Calculated properties

## ScVB4 [P6/mmm]
r2SCAN meta-GGA results
absolute value of the nuclear quadrupole coupling constant of vanadium: 1.05 MHz
highest zero-field quadrupole resonance frequency of the V nuclei: 0.225 MHz
V_zz at the B nucleus: 0.32 ×10²¹ V/m²
EFG asymmetry parameter η at the B site: 0.00
absolute value of the nuclear quadrupole coupling constant of boron: 0.317 MHz
highest zero-field quadrupole resonance frequency of the B nuclei: 0.158 MHz

## TiVW4 [C2/m, monoclinic]
r2SCAN meta-GGA results
absolute value of the nuclear quadrupole coupling constant of vanadium: 1.90 MHz
highest zero-field quadrupole resonance frequency of the V nuclei: 0.406 MHz

## K2MgPu2Se6 [C2/m]
r2SCAN+rVV10 results
absolute value of the nuclear quadrupole coupling constant of magnesium: 1.15 MHz
highest zero-field quadrupole resonance frequency of the Mg nuclei: 0.345 MHz

## CoPd2Au [P4/mmm, tetragonal]
r2SCAN meta-GGA results
absolute value of the nuclear quadrupole coupling constant of palladium: 29.0 MHz
highest zero-field quadrupole resonance frequency of the Pd nuclei: 8.70 MHz

## ZnCoSi2O6 [C2/c, monoclinic]
r2SCAN+U results
absolute value of the nuclear quadrupole coupling constant of cobalt: 96.5 MHz
highest zero-field quadrupole resonance frequency of the Co nuclei: 20.3 MHz
V_zz at the Si nucleus: -2.35 ×10²¹ V/m²
EFG asymmetry parameter η at the Si site: 0.36

## SrLaPS [R3m]
r2SCAN+rVV10 results
absolute value of the nuclear quadrupole coupling constant of sulfur: 1.42 MHz
highest zero-field quadrupole resonance frequency of the S nuclei: 0.710 MHz

## ZrVP [Pnma, orthorhombic]
r2SCAN meta-GGA results
absolute value of the nuclear quadrupole coupling constant of vanadium: 3.40 MHz
highest zero-field quadrupole resonance frequency of the V nuclei: 0.728 MHz
V_zz at the P nucleus: -1.16 ×10²¹ V/m²
EFG asymmetry parameter η at the P site: 0.38

## CaMgSiO4 [Pnma, orthorhombic]
r2SCAN meta-GGA results
absolute value of the nuclear quadrupole coupling constant of magnesium: 13.9 MHz
highest zero-field quadrupole resonance frequency of the Mg nuclei: 3.69 MHz
V_zz at the Si nucleus: -0.60 ×10²¹ V/m²
EFG asymmetry parameter η at the Si site: 0.65

## Sc2CoAu [P4/mmm, tetragonal]
r2SCAN meta-GGA results
absolute value of the nuclear quadrupole coupling constant of cobalt: 24.0 MHz
highest zero-field quadrupole resonance frequency of the Co nuclei: 5.15 MHz

## EuCu4P3 [P4/mmm, tetragonal]
r2SCAN meta-GGA results
absolute value of the nuclear quadrupole coupling constant of copper: 6.21 MHz
highest zero-field quadrupole resonance frequency of the Cu nuclei: 3.24 MHz

## ScIrAl [P-62m]
r2SCAN meta-GGA results
absolute value of the nuclear quadrupole coupling constant of aluminum: 3.22 MHz
highest zero-field quadrupole resonance frequency of the Al nuclei: 0.880 MHz

## Cs2SnIBrCl2 [I4mm, tetragonal]
r2SCAN+rVV10 results
absolute value of the nuclear quadrupole coupling constant of chlorine: 19.4 MHz
highest zero-field quadrupole resonance frequency of the Cl nuclei: 9.72 MHz

## Mg4CuZn [I422]
r2SCAN meta-GGA results
absolute value of the nuclear quadrupole coupling constant of copper: 10.9 MHz
highest zero-field quadrupole resonance frequency of the Cu nuclei: 5.47 MHz
V_zz at the Zn nucleus: -3.86 ×10²¹ V/m²
EFG asymmetry parameter η at the Zn site: 0.00
absolute value of the nuclear quadrupole coupling constant of zinc: 11.4 MHz
highest zero-field quadrupole resonance frequency of the Zn nuclei: 3.42 MHz

## Zr2NbMoC4 [R3m]
r2SCAN meta-GGA results
absolute value of the nuclear quadrupole coupling constant of molybdenum: 2.65 MHz
highest zero-field quadrupole resonance frequency of the Mo nuclei: 0.794 MHz

## ScRuRh2B [P4/mmm, tetragonal]
r2SCAN meta-GGA results
absolute value of the nuclear quadrupole coupling constant of boron: 0.174 MHz
highest zero-field quadrupole resonance frequency of the B nuclei: 0.087 MHz

## Ca3MgAl3Ge2 [P-62m]
r2SCAN meta-GGA results
absolute value of the nuclear quadrupole coupling constant of magnesium: 2.37 MHz
highest zero-field quadrupole resonance frequency of the Mg nuclei: 0.710 MHz
V_zz at the Al nucleus: -1.12 ×10²¹ V/m²
EFG asymmetry parameter η at the Al site: 0.31
absolute value of the nuclear quadrupole coupling constant of aluminum: 3.97 MHz
highest zero-field quadrupole resonance frequency of the Al nuclei: 1.17 MHz

## IrZnIn2 [P63/mmc, hexagonal]
r2SCAN meta-GGA results
absolute value of the nuclear quadrupole coupling constant of indium: 115 MHz
highest zero-field quadrupole resonance frequency of the In nuclei: 19.1 MHz

## In(SeH)Se [Cc]
r2SCAN+rVV10 results
absolute value of the nuclear quadrupole coupling constant of hydrogen: 0.106 MHz
highest zero-field quadrupole resonance frequency of the H nuclei: 0.083 MHz

## MoMn2P [Cmcm, orthorhombic]
r2SCAN meta-GGA results
absolute value of the nuclear quadrupole coupling constant of manganese: 9.67 MHz
highest zero-field quadrupole resonance frequency of the Mn nuclei: 2.62 MHz
V_zz at the P nucleus: 0.54 ×10²¹ V/m²
EFG asymmetry parameter η at the P site: 0.56

## HfSbAs [P4/nmm, tetragonal]
r2SCAN meta-GGA results
absolute value of the nuclear quadrupole coupling constant of antimony: 79.5 MHz
highest zero-field quadrupole resonance frequency of the Sb nuclei: 23.8 MHz
V_zz at the As nucleus: -20.6 ×10²¹ V/m²
EFG asymmetry parameter η at the As site: 0.00
absolute value of the nuclear quadrupole coupling constant of arsenic: 155 MHz
highest zero-field quadrupole resonance frequency of the As nuclei: 77.4 MHz

## Sc2HfS4 [Cmmm, orthorhombic]
r2SCAN meta-GGA results
absolute value of the nuclear quadrupole coupling constant of hafnium: 289 MHz
highest zero-field quadrupole resonance frequency of the Hf nuclei: 61.3 MHz

## CaRuRhGe2 [I-4m2, tetragonal]
r2SCAN meta-GGA results
absolute value of the nuclear quadrupole coupling constant of ruthenium: 23.6 MHz
highest zero-field quadrupole resonance frequency of the Ru nuclei: 7.07 MHz
V_zz at the Rh nucleus: 4.00 ×10²¹ V/m²
EFG asymmetry parameter η at the Rh site: 0.00
V_zz at the Ge nucleus: 6.66 ×10²¹ V/m²
EFG asymmetry parameter η at the Ge site: 0.66

## NiBr3 [R-3, rhombohedral]
r2SCAN+U+rVV10 results
absolute value of the nuclear quadrupole coupling constant of bromine: 238 MHz
highest zero-field quadrupole resonance frequency of the Br nuclei: 129 MHz

## RbPaTe2Cl [P21/m, monoclinic]
r2SCAN+rVV10 results
absolute value of the nuclear quadrupole coupling constant of chlorine: 6.02 MHz
highest zero-field quadrupole resonance frequency of the Cl nuclei: 3.01 MHz

## KCuPdSe5 [P21/m, monoclinic]
r2SCAN meta-GGA results
absolute value of the nuclear quadrupole coupling constant of copper: 17.1 MHz
highest zero-field quadrupole resonance frequency of the Cu nuclei: 8.53 MHz

## Sr2Ni2Au [Immm]
r2SCAN meta-GGA results
absolute value of the nuclear quadrupole coupling constant of nickel: 11.4 MHz
highest zero-field quadrupole resonance frequency of the Ni nuclei: 5.72 MHz

## ZnBeSe2 [Pna21, orthorhombic]
r2SCAN meta-GGA results
absolute value of the nuclear quadrupole coupling constant of beryllium: 0.030 MHz
highest zero-field quadrupole resonance frequency of the Be nuclei: 0.015 MHz

## ZrNi4Si2 [P42/mnm, tetragonal]
r2SCAN meta-GGA results
absolute value of the nuclear quadrupole coupling constant of nickel: 2.37 MHz
highest zero-field quadrupole resonance frequency of the Ni nuclei: 1.29 MHz
V_zz at the Si nucleus: -1.22 ×10²¹ V/m²
EFG asymmetry parameter η at the Si site: 0.03

## CsVOF4 [Pnma, orthorhombic]
r2SCAN meta-GGA results
absolute value of the nuclear quadrupole coupling constant of vanadium: 0.824 MHz
highest zero-field quadrupole resonance frequency of the V nuclei: 0.175 MHz
V_zz at the O nucleus: -0.98 ×10²¹ V/m²
EFG asymmetry parameter η at the O site: 0.04
absolute value of the nuclear quadrupole coupling constant of oxygen: 0.608 MHz
highest zero-field quadrupole resonance frequency of the O nuclei: 0.182 MHz

## TaNiRuZn [I-4m2, tetragonal]
r2SCAN meta-GGA results
absolute value of the nuclear quadrupole coupling constant of nickel: 0.951 MHz
highest zero-field quadrupole resonance frequency of the Ni nuclei: 0.475 MHz
V_zz at the Ru nucleus: 1.57 ×10²¹ V/m²
EFG asymmetry parameter η at the Ru site: 0.00
absolute value of the nuclear quadrupole coupling constant of ruthenium: 17.5 MHz
highest zero-field quadrupole resonance frequency of the Ru nuclei: 5.24 MHz

## ScHfTi2As2 [I4mm, tetragonal]
r2SCAN meta-GGA results
absolute value of the nuclear quadrupole coupling constant of hafnium: 1327 MHz
highest zero-field quadrupole resonance frequency of the Hf nuclei: 284 MHz
V_zz at the Ti nucleus: -2.48 ×10²¹ V/m²
EFG asymmetry parameter η at the Ti site: 0.64
absolute value of the nuclear quadrupole coupling constant of titanium: 14.8 MHz
highest zero-field quadrupole resonance frequency of the Ti nuclei: 3.04 MHz

## BaAuInGa2 [Imm2, orthorhombic]
r2SCAN meta-GGA results
absolute value of the nuclear quadrupole coupling constant of indium: 173 MHz
highest zero-field quadrupole resonance frequency of the In nuclei: 28.8 MHz